Compound	Symmetry	Case	Functional	Remark	Result
silicon (Si)	-	pair made of an interstitial chromium atom and a substitutional indium atom (Cr_i–In_Si), total spin moment of 4 μB in the +1 charge state and 5 μB in the 0 charge state	hybrid DFT (HSE06)	such energies were too low in their lab check	vertical emission energy if radiative (electron capture at charge +1) 0.71 eV; vertical photoionization energy (electron release from charge 0) 0.89 eV; vertical emission energy if radiative (hole capture at charge 0) 0.25 eV; vertical photoionization energy (hole release from charge +1) 0.43 eV
reaction Ni(tmeda)(CH3)Cl* + H* → Ni(tmeda)Cl* + CH4* on Al-terminated Ni2Al3(10-11)	-	tmeda: tetramethylethylenediamine	rev-vdW-DF2	this method missed its lab check; a bond is so stretched that an adsorbate may be little more than its pieces; the barrier may be far too high, as the path may not begin at the reactant's lowest pose; only an estimate, as no saddle converged; further bonds break past the saddle	activation barrier from the separately adsorbed reactants 2.62 eV
melt-quenched amorphous InGaZnO4 (quench rate 3 K/ps)	-	O atom (neighbours Ga at 1.80 Å (which has 2 O), Ga at 1.87 Å (4 O), In at 2.24 Å (6 O); 2.74 Å from the defect) at an O vacancy holding one H (charge 0; as H on metal; the missing O was bonded to 2 In and 1 Ga; nearest metals Ga at 1.7 Å, In at 2.0 Å, In at 2.4 Å, Ga at 3.3 Å and Zn at 3.4 Å)	LAK on r2SCAN geometries	not checked against measurements; a learned potential made the glass; it may ionize in a larger cell; this form is never the stable one in HSE06	isotropic ¹⁷O hyperfine coupling -19.5 MHz; principal ¹⁷O hyperfine value (smallest in size) -7.7 MHz; principal ¹⁷O hyperfine value (middle in size) -8.4 MHz; principal ¹⁷O hyperfine value (largest in size) -42.4 MHz
EtOH adsorbed on hydroxylated tetragonal SrTiO3(001), SrO-ended, with 3.3 OH that bridge two Sr and 3.3 lattice OH per nm²	-	coverage 0.83 per nm², reacted: split into C2H5O (on Sr) and H (on O), 1 O-H bond opened	ωB97M-V//r2SCAN+rVV10	not checked against measurements; the real surface's reconstruction is left out; the surface is metastable, as it has a lower form; other products may be lower	reactive adsorption energy from the gas (negative if exothermic) -1.13 eV
abstraction reaction GaF3 + GeH3 → GaF2 + GeH3F in the gas phase	-	-	transition-state theory with Eckart tunneling on r2SCAN-D4//ωB97X-D3(BJ)	overstated, as the saddle lies below the reactants	log10 of the rate constant in cm³ molecule⁻¹ s⁻¹ (100 °C, high-pressure limit) -9.8; log10 of the rate constant in cm³ molecule⁻¹ s⁻¹ (200 °C, high-pressure limit) -10.4; log10 of the rate constant in cm³ molecule⁻¹ s⁻¹ (300 °C, high-pressure limit) -10.8; log10 of the rate constant in cm³ molecule⁻¹ s⁻¹ (400 °C, high-pressure limit) -11.1
a-InGaZnO (In:Ga:Zn = 2:3:1)	-	O atom (of a hydroxyl; neighbours In at 2.23 Å (which has 6 O), In at 2.26 Å (5 O), In at 2.40 Å (6 O); H at 0.984 Å; 0.98 Å from the defect) at interstitial H (charge +1; as a hydroxyl; nearest metals Ga at 2.5 Å, In at 2.6 Å, In at 2.6 Å, In at 2.8 Å and Zn at 3.2 Å)	r2SCAN ΔSCF	a learned potential made the glass; includes a lasting rearrangement of the glass; without the cell's charged background, about 0.2 eV higher per unit of positive charge	core-level O 1s binding-energy shift (relative to its element's mean in the defect-free film) 1.32 eV
sinoite (disilicon dinitride oxide)	-	pair made of a nitrogen antisite on the oxygen site and an aluminum-for-silicon substitution (N_O–Al_Si), charge 0, spin 1, about C1 symmetry, nucleus: N with 3 Si at 1.69 to 1.74 Å, 2.74 Å from the atom with the most spin	r2SCAN on HSE06 geometries	in a test radical the isotropic part was over 25% off the all-electron value	isotropic ¹⁴N hyperfine coupling a 1.33 MHz; axial ¹⁴N hyperfine coupling b (A∥ = a + 2b) 1.72 MHz
clean β-Si3N4(0001) surface	-	surface N atom (bonded to 2 Si, and to Si of the adsorbate; 0.2 Å below the adsorbate-free surface's top heavy atom) beside reacted SiH2(NEt2)2 (split into C8H21N2Si (on N and Si) and H (on Si)), adsorption density 0.67 nm⁻²	PBEsol ΔSCF on r2SCAN+rVV10 geometries	its lab check passed, but had no case like this; the surface is metastable, as it has a lower form; other products may be lower	core-level N 1s binding energy (from the vacuum level of the adsorbate-free surface, calibrated to one measured line) 403.47 eV; core-level N 1s binding-energy shift (relative to the substrate's own line) 0.66 eV
Ag interstitial near the amorphous Al2O3/amorphous InGaZn4O7 interface	-	located 0.1 Å inside the amorphous InGaZn4O7 layer from interface 1, coordinated by 4 O at charge +3 and by 4 O + 1 Zn at charge +1	DFT (r2SCAN)	one site in one model; one charge is only metastable; the glass itself may hold the carrier; not converged with the cell's size; its depth differs with its charge	transition level above valence band of amorphous InGaZn4O7 (+3/+2) -0.18 eV
elementary step Al(N(CH3)2)3Br(ads) → Al(N(CH3)2)2Br(ads) + N(CH3)2(ads) on ZrAl3(110) (D0₂₃ structure, Al termination)	-	-	harmonic transition-state theory on optB88-vdW//rev-vdW-DF2	the same calculation in rev-vdW-DF2 missed its lab check on barriers	log10 of the forward rate constant in s⁻¹ (200 °C) 9.2; log10 of the forward rate constant in s⁻¹ (300 °C) 9.8; log10 of the forward rate constant in s⁻¹ (400 °C) 10.2; log10 of the backward rate constant in s⁻¹ (300 °C, per site at unit coverages) -1.1
near-interface N vacancy complexed with 2 H atoms for Si3N4 on the polar faces of Al0.25Ga0.75N	-	1.2 Å into the a-Si3N4 layer from interface 1 with the (0001) metal face of Al0.25Ga0.75N	hybrid DFT (HSE06)	one site in one model; the defect moves or rebonds away from this site; not checked against measurements	binding energy (positive if bound) relative to 2 free H atoms (charge +3 before and after) 6.33 eV; binding energy (positive if bound) relative to 2 free H atoms (Fermi level at the VBM of Al0.25Ga0.75N) 6.33 eV
molybdenum (Mo)	Im-3m, #229	cleavage along a (100) plane doped with Se at Mo sites, Se in the uncleaved crystal, Se areal density 2.52 nm⁻², i.e. 1 per 4 primitive 2D cells, uncharged cell, interlayer spacing 1.58 Å at the cut	DFT (r2SCAN)	r2SCAN probably overstates the clean faces' magnetism	Bader charge of Se -0.82 e; shortest Se-Mo distance 2.742 Å; expansion normal to the sheet 0.01 Å
cubic yttrium oxide	Ia-3, #206	calcium-for-yttrium substitution (Ca_Y), Y sublattice position coordinated by 6 O atoms, mean separation 2.28 Å, total spin magnetization 2 μB (charge state +1), 1 μB (charge state 0)	hybrid DFT (HSE06)	the same atoms are lower as another defect; the carrier changes its orbital on the way; the host also self-traps holes; from an extrapolated curve; such barriers missed their lab check, and real ones can be far lower	classical capture barrier from the configuration-coordinate curves (hole capture at charge 0) 0.11 eV; Marcus capture barrier (hole capture at charge 0) 0.12 eV
Al3 Pt2	P-3m1, #164	unsupported (10-10) film with a thickness of 0.44 nm, made, conduction along [1-210] at 300 K, 4 layers of atoms, each face ending in aluminum	RPBE on rescaled r2SCAN geometries	not checked against measurements	ballistic conductance per width (Fermi level shifted by -0.2 eV) 2.03 G₀/nm; ballistic conductance per width (Fermi level shifted by -0.1 eV) 1.91 G₀/nm; ballistic conductance per width (Fermi level shifted by +0.1 eV) 4.20 G₀/nm; ballistic conductance per width (Fermi level shifted by +0.2 eV) 4.24 G₀/nm
ZrO2:Al (12.5 cat%) in the monoclinic P21/c phase with compensating V_O on 3.12% of sites	-	coherent with the (001) plane of the polar phase at 0% biaxial strain, in its own most stable orientation, one SQS supercell (Zr28Al4O62)	DFT (r2SCAN)	not checked against measurements	shortest edge of the pseudocubic cell 5.037 Å; middle edge of the pseudocubic cell 5.266 Å; longest edge of the pseudocubic cell 5.267 Å
A-type lanthanum oxide	-	pair made of a nitrogen-for-oxygen substitution and a nitrogen-for-oxygen substitution (N_O–N_O), charge +1, spin 1/2, on the O site with 6 La at a mean 2.73 Å and the O site with 4 La at a mean 2.39 Å, about Cs symmetry, nucleus: O with 4 La at 2.36 to 2.46 Å, 4.8 Å from the atom with the most spin	hybrid DFT (HSE06)	this charge is never the stable one	isotropic ¹⁷O hyperfine coupling a -3.23 MHz; axial ¹⁷O hyperfine coupling b (A∥ = a + 2b) -0.84 MHz; quadrupole coupling eQVzz/h of ¹⁷O -0.46 MHz; field-gradient asymmetry η 0.27; net spin on the atom (in its Voronoi cell) 0.005 electrons; net p spin on the atom (in its PAW sphere) 0.004 electrons
a-SiOₓ (x = 1.75, Si40O70 model)	-	reaction Si-Si + HBr → Si-Br + H-Si of one molecule with one Si-Si bond, transition state, at a typical 2.35 Å Si–Si bond, attacked Si bonded to 3 O and 1 Si, leaving Si to 3 O and 1 Si at 106°, 109° and 117° to the bond	r2SCAN+rVV10	the glass is a bond-switching model; other bonds change too	Bader charge of the attacked Si 3.09 e; Bader charge of the leaving Si 3.06 e; Bader charge of the molecule's Br -0.54 e; Bader charge of the transferred H -0.77 e
Mg/Zr co-doped rocksalt Al0.75Sc0.25N with 2.08% Mg and 2.08% Zr on the cation sites	-	stress-free, Al34Sc12ZrMgN48 SQS supercell, one configuration	DFT (r2SCAN)	the same calculation in r2SCAN+rVV10 missed its lab check	energy relative to the wurtzite phase 194.6 meV per formula unit
beta-Ga2O3	C2/m	Nb on Ga's site, charge +1, spin 1/2, on the Ga site with 6 O at a mean 2.00 Å, about Cs symmetry, nucleus: Nb with 6 O at 1.97 to 2.14 Å, part of the defect and with the most spin	r2SCAN on HSE06 geometries	transition-metal guests' couplings missed their lab check; the orbital term is left out, and may be large; in a test radical the isotropic part was over 25% off the all-electron value	axial ⁹³Nb hyperfine coupling b (A∥ = a + 2b) -94.1 MHz
gaseous SiEt4	-	name: tetraethylsilane	G0W0@ωB97X-D3(BJ)//ωB97X-D3(BJ)	-	binding energy of occupied level 1 (counted from the highest, with levels of like energy grouped) 10.1 eV; binding energy of occupied level 2 (counted from the highest, with levels of like energy grouped) 12.1 eV; binding energy of occupied level 3 (counted from the highest, with levels of like energy grouped) 12.5 eV; binding energy of occupied level 4 (counted from the highest, with levels of like energy grouped) 12.7 eV; binding energy of occupied level 5 (counted from the highest, with levels of like energy grouped) 13.0 eV; binding energy of occupied level 6 (counted from the highest, with levels of like energy grouped) 13.3 eV
substitutionally Al-doped w-CdSe (P6_3mc), Al on 6.25% of the Cd sites, 1.1×10²¹ cm⁻³	-	non-SOC calculation, ordered array of charge-neutral dopants, undoped r2SCAN+rVV10 cell parameters	TASK on r2SCAN geometries	not checked against measurements	Fermi level above the conduction band edge (undoped host with as many electrons in rigid bands) 1.351 eV; density of states at the Fermi level (undoped host with as many electrons in rigid bands) 2.2e+21 per eV per cm³
Ge(111):H (1 H per top Ge)	-	etch step (*Ge)2GeF2 + H2O(g) → (*Ge)GeF2(OH) + *GeH (H2O breaking the Ge-Ge back bond; once the site has reacted with 1 HF), cell area 1.25 nm²	transition-state theory on HSE06-D3(BJ)//r2SCAN+rVV10	r2SCAN+rVV10 missed its lab check on barriers	log10 of the rate of crossing the barrier in s⁻¹ (from the gas at 1 Torr, per free site, 25 °C) -18.9; log10 of the rate of crossing the barrier in s⁻¹ (from the gas at 1 Torr, per free site, 250 °C) -9.9; log10 of the rate of crossing the barrier in s⁻¹ (from the gas at 1 Torr, per free site, 600 °C) -4.9; log10 of the rate constant of crossing the barrier in s⁻¹ (from the adsorbed state, 25 °C) -13.4; log10 of the rate constant of crossing the barrier in s⁻¹ (from the adsorbed state, 250 °C) -2.7
regular Al-O bond near the interface of Al2O3 on GaN(0001)	-	1.1 Å into the amorphous Al2O3 from interface 2, the N face, (000-1), of GaN against Al2O3, total charge 0, reaction: among the atoms of Al-O + HF, a step that breaks Al-O and O-H and forms Al-O and O-H	HISS	one path at one site in one model; not checked against measurements	reaction energy (final less initial state) 0.43 eV
(1-102)-oriented α-phase Al2O3 (initially adsorbate-free) with 2 F substituted per O removed, at 4.1 O removed per nm²	-	1.22 nm² supercell	HSE06//r2SCAN+rVV10	a rebuilt layer, which a real surface needn't reach	highest occupied level of the slab's upper half (relative to vacuum) -9.21 eV; lowest unoccupied level of the slab's upper half (relative to vacuum) -2.64 eV
hafnium silicate (HfSiO4)	I4_1/amd, #141	pair made of an oxygen vacancy defect and a silicon antisite on the hafnium site (Vac_O–Si_Hf), C1-symmetric defect with net charge -1	DFT (r2SCAN)	-	mean distance from Si to 3 O neighbours (for the defect's Si) 1.746 Å; net spin moment 1 μB
a-InGaZnO (In:Ga:Zn = 2:1:3)	-	In atom (neighbours O at 2.18, 2.22, 2.22, 2.25 and 2.44 Å; H at 1.79 Å; nearest metal Zn at 3.00 Å; 1.79 Å from the defect) at an O vacancy holding one H (charge -1; as H on metal; the missing O was bonded to 3 In; nearest metals In at 2.1 Å, In at 2.6 Å, In at 2.6 Å, Ga at 2.6 Å and Ga at 3.1 Å)	LAK ΔSCF on r2SCAN geometries	not checked against measurements; a learned potential made the glass; the structure isn't a minimum in HSE06; it may ionize in a larger cell; metals trap two of the electrons, and in HSE06 such forms are almost never as stable as charge +1; without the cell's charged background, about 0.2 eV higher per unit of positive charge	core-level In 3d binding-energy shift (relative to its element's mean in the defect-free film) 0.12 eV
baddeleyite (zirconia)	-	pair made of an oxygen vacancy defect and an yttrium-for-zirconium substitution (Vac_O–Y_Zr), charge 0, spin 1/2, on the O site with 3 Zr at a mean 2.09 Å, about C1 symmetry, nucleus: Zr with 7 O at 2.06 to 2.27 Å, 3.4 Å from the atom with the most spin	PBEsol on HSE06 geometries	hardly checked against measurements for such a metal; the orbital term is left out, and may be large; the isotropic part lacks core polarization	axial ⁹¹Zr hyperfine coupling b (A∥ = a + 2b) -0.41 MHz
bilayer of boron phosphide on WSSe (Se-W-S from the bottom) in AbA Ab stacking	-	atomic planes listed from the bottom, A/B/C for anions, layers strained to share one in-plane unit cell	optB86b-vdW	not checked against measurements	electrostatic potential step (vacuum above minus below) -654.7 mV
clean rutile GeO2 (110) surface	-	ordered monolayer of the phosphonic acid C12H27O3P (R-PO(OH)2 → RPO3H* + H*, R = dodecyl, H* on a surface anion), 2.8 molecules/nm², 1 per cell	rev-vdW-DF2	sensitive to the slab's thickness	number of gauche bonds in the tails 0 per cell; mean number of bonds to the surface 2 per molecule; mean bond length from the molecule's O to the surface's Ge 1.98 Å
α-quartz SiO2(0001) slab with 9.7 F per nm² and 2.8 adsorbed HF per nm²	-	removal of one surface atom as H2O(g), 1.44 nm² supercell	r2SCAN+rVV10	not checked against measurements; a rebuilt layer, which a real surface needn't reach; an upper bound	removal energy (at the easiest site found, with any ligands taken from the surface) 0.73 eV
substitutional tungsten (W_Zn) near the interface in an amorphous HfO2-on-InGaZn4O7 stack, both layers amorphous	-	2.7 Å from interface 1 on the amorphous InGaZn4O7 side	DFT (r2SCAN)	one site in one model; shallow levels aren't counted; includes a wider rearrangement of the stack	stable charge across the gap of amorphous InGaZn4O7 4 e
Ni thermal ALD process NiCl2/HI/H2 on Ni(111)	-	doses: 10 Pa for 2 s then 100 Pa for 10 s then 100 Pa for 10 s, with 5 s purges	a mean-field microkinetic model on r2SCAN+rVV10//rev-vdW-DF2 (worse than guessing on published processes)	this model missed its lab check; growth may be false or begin too cold, as the functionals may put it too far downhill; self-limited growth	net Ni growth per cycle (200 °C) 0.28 atoms/nm²; net Ni growth per cycle (300 °C) 2.1 atoms/nm²